Computed values

* monoclinic ordered Sn0.5Si0.5O2 [C2]: MACE-MPA-0 (machine-learned potential) G_H 19.37 GPa, E_VRH 48.97 GPa, max. Γ phonon freq. (computed cell) 1106 1/cm
* monoclinic Fe5Co2Ni3 [P2/m]: PET-OMat-S (machine-learned potential) G_H 61.52 GPa, E_VRH 163.3 GPa, Poisson's ratio from the Hill-averaged bulk and shear moduli 0.327, isotropic aggregate V_P 5.311 km/s, isotropic aggregate V_S 2.693 km/s, elastic Debye temperature θ_D 401.4 K
* AlInP2 [P-4m2]: CHGNet 0.3.0 (machine-learned potential) G_H 8.25 GPa, E_VRH 23.65 GPa, energy relative to the composition-weighted average of InP and AlP in their F-43m forms -25.31 meV/atom, Poisson's ratio from the Hill-averaged bulk and shear moduli 0.433, isotropic aggregate V_P 4.372 km/s, isotropic aggregate V_S 1.499 km/s
* orthorhombic Al3P2As [Pmn21]: PET-OMAD-S (machine-learned potential) G_H 40.26 GPa, E_VRH 103.0 GPa